Computed values

r²SCAN predicts that a substitutional Rh impurity (Rh$_\text{Si}$) in silicon (charge +1) has an on-site force constant of Rh (in any direction) of 14.3 eV/Å².